First-principles data

compound; symmetry; case; functional; remark; result
clean monoclinic HfO₂(001) surface; -; O atom (bonded to H and O, and to Hf of the surface) of intact adsorbed H2O2, coverage = 0.95/nm2; r²SCAN ΔSCF on r²SCAN+rVV10 geometries; "its lab check passed, but had no case like this; the surface is metastable, as it has a lower form; at best metastable, as a reacted form is lower; a bond of the surface opens; less sure, as electrons probably drifted into a level that the hole pulls down"; "EB(O 1s) (adsorbate-free surface E_vac = 0, calibrated to one experimental line) 541.15 eV; EB(O 1s) − EB(substrate O 1s) 5.10 eV; screening component of the substrate-referenced oxygen 1s binding-energy shift 1.35 eV"
cubic LiF; Fm3̄m; cleavage fracture on (211) planes, cleaved with a step, in-plane cell dimensions 5.64 × 6.91 Å; PBEsol on rescaled r²SCAN geometries; "not checked against measurements; the clean faces are a reconstruction, which may need heat to form"; work of cleavage into two relaxed surfaces with the energetically most favourable structure found at the r2SCAN level 1.433 J m-2
substitutional Sb on the Si site 4.6 Å below the Si/Ti-terminated C54-TiSi₂(131) surface; -; axis convention a < b < c; rev-vdW-DF2; this method missed its lab check on pure metals; ΔE_sub (Sb from SbH₃(g) − 3/2 H₂(g), Si to Si(s)) -0.41 eV
ZrHfO₄; Pc; pair made of a F dopant on an O site and a Ti dopant on a Hf site, ordered alloy, ground-state structure in each charge state; DD-r²SCAN; not checked against measurements; "V_rel (q = +1, EF = VBM) -3.9 Å³; Ω_rel for q = +1 with EF at the conduction-band minimum -1.8 Å³; slope of defect formation energy vs. (001) biaxial tensile strain, charge state +1, Fermi level at VBM 72 meV/%; formation energy change per unit tensile strain under [100] uniaxial stress, q = +1, EF at the valence band maximum -15 meV/%"
monoclinic Al₇BN₈; Cm; Ag interstitial, alloy with ordered site occupancies; r²SCAN with HSE06 band edges; "a lower state may be missing; such peaks were too low in GaN"; free-to-bound emission peak (radiative hole capture, initial q = 0) 2.03 eV
amorphous 1:1:4 indium-gallium-zinc oxide; -; "O atom (bonded to 1 In, 1 Ga and 1 Zn; 3.18 Å from the defect) at an O vacancy (charge 0; the missing O was bonded to 4 Zn; nearest metals Zn at 1.6 Å, Zn at 1.7 Å, Zn at 1.8 Å, Zn at 1.8 Å and Ga at 3.5 Å)"; HSE06 on r²SCAN geometries; "such values missed their lab check; a learned potential made the glass"; ¹⁷O quadrupole coupling constant (C_Q) 6.10 MHz
pristine GaN(101̄0); -; "O atom (bonded to H and C; donating an H bond to N) of intact adsorbed acetylacetone (enol), coverage = 1.01/nm2"; r²SCAN ΔSCF on r²SCAN+rVV10 geometries; "not checked against measurements; at best metastable, as a reacted form is lower"; "O 1s BE shift vs. O bound to H and C in Hacac vapor -2.14 eV; initial-state part of the O 1s shift (relative to O bonded to H and C in gaseous Hacac) -0.67 eV; final-state (screening) part of the O 1s shift (relative to O bonded to H and C in gaseous Hacac) -1.47 eV"
dissociation of adsorbed HCOOH into adsorbed HCO and OH on Ru(101̄5) with 1.8 cyclopentadienyl (Cp) per nm² already adsorbed; -; supercell area of 1.69 nm²; r²SCAN+rVV10//rev-vdW-DF2; "the same calculation in rev-vdW-DF2 missed its lab check on clean surfaces' barriers; any barrier to entering the layer is left out"; ETS relative to the gas-phase reactant -0.98 eV
Si2N2O; Cmc21; Cu on Si's site, net spin 2 μB at charge -1 and 1 μB at charge -2; HSE06; "from an extrapolated curve; such barriers missed their lab check, and real ones can be far lower"; ΔEb for hole capture, q = -2 (classical, from potential energy curves along the configuration coordinate) 1.50 eV
an N vacancy near the interface of Al2SiO5 on GaN(0001); -; 4.1 Å into the GaN from interface 1, the Ga face, (0001), of GaN against Al2SiO5, at a site bonded to 4 Ga; HSE06; "one site in one model; this method missed its lab check"; "Fermi level above the amorphous Al₂SiO₅ VBM at which charge states +1 and 0 have equal formation energy 3.74 eV; Ec − E(+1/0), amorphous Al₂SiO₅ 1.98 eV; 0/-1 trap level above the GaN valence band edge 3.06 eV; CTL (0/-1) depth below the GaN CBM 0.15 eV; Fermi level above the amorphous Al₂SiO₅ VBM at which charge states 0 and -1 have equal formation energy 3.84 eV; Ec − E(0/-1), amorphous Al₂SiO₅ 1.87 eV"
bare NiSi(010), in the setting Pnma, whose b is the shortest axis; -; "surface Ni atom (bonded to 5 Si, and to Zn of the adsorbate; 0.1 Å below the adsorbate-free surface's top heavy atom) beside intact adsorbed ZnEt2, coverage 0.44 per nm²"; PBEsol ΔSCF on r²SCAN+rVV10 geometries; "its lab check passed, but had no case like this; the thin slab distorts; the surface is metastable, as it has a lower form; at best metastable, as a reacted form is lower"; EB(Ni 2p3/2) − EB(substrate Ni 2p3/2) -0.70 eV
Cl-terminated Si(111) (one Cl per surface Si atom); -; one impact of a neutral 25 eV Ar atom, incident along the surface normal, on a trajectory passing 1.72 Å from the Cl atom 2.1 Å above the top and 1.72 Å from the Si atom at the top, substrate at 0 K, depth measured down from the topmost host atom, negative above it; r²SCAN molecular dynamics; one trajectory, not a mean; "ΔE_pot(t = 40.6 fs) 5.16 eV; ΔE_pot(t = 49.3 fs) 10.57 eV; ΔE_pot(t = 53.8 fs) 13.15 eV; ΔE_pot(t = 77.1 fs) 13.44 eV; ΔE_pot(t = 120.6 fs) 16.76 eV; ΔE_pot(t = 174.6 fs) 13.80 eV"